First-principles data

With r²SCAN, we obtain for Ta5Ge (Cmmm, orthorhombic) a cell volume per atom of 17.5 Å3/atom.
Calculations on Mg2MoO5 (C2/m, monoclinic) with r²SCAN yield a cell volume per atom of 14.0 Å3/atom.